Simulation summary

According to r2SCAN+rVV10, Ti3Hg4B4 (space group P-3m1) has a formation energy per atom of -0.61 eV/atom.